Computed values

## H-passivated Si0.5Ge0.5(100)-2×1 (one H on every dimer atom) after an uptake of 4.9 HCl/nm², recoil ejection of GeH2 from the surface, kick along the outward normal to the group GeH2 as a whole, which has 1 Ge-Si and 1 Ge-Ge bonds to the surface and whose Ge lies 3.36 Å below the highest atom, 1.22 nm² cell at 0 K, one trajectory after a recoil of 5.831 eV
r2SCAN molecular dynamics results
force pulling the GeH2 back (at 241.94 fs): -0.02 eV/Å
force pulling the GeH2 back (at 303.91 fs): 0.14 eV/Å
force pulling the GeH2 back (at 371.77 fs): 0.12 eV/Å
force pulling the GeH2 back (at 445.34 fs): -0.01 eV/Å
force pulling the GeH2 back (at 515.44 fs): 0.02 eV/Å